Computed values

SiGe (F-43m) with Sb replacing 0.926% of the Ge atoms (2.2×10²⁰ cm⁻³), non-SOC calculation, ordered alloy host at its undoped r2SCAN lattice constants, periodic neutral impurity array | r2SCAN (remark: not checked against measurements) | penetration of the Fermi level into the conduction band 0.105 eV
monoclinic β polymorph of Ga₂O₃ (C2/m) with Ga-site Nb doping (site fraction 8.33%, dopant density 3.2×10²¹/cm³), charge-neutral periodic doping, site bonded to 6 oxygen atoms, cell fixed to the undoped r2SCAN lattice, dopant site symmetry m, no spin-orbit interaction | r2SCAN (remark: not checked against measurements; dopant states pin the Fermi level, so the carrier count is an estimate) | E_F relative to the CB edge (undoped host, rigid bands, equal number of added electrons) 0.791 eV | density of states at E_F with the host bands unperturbed and E_F shifted to give the same electron concentration 1.3e+21 per eV per cm³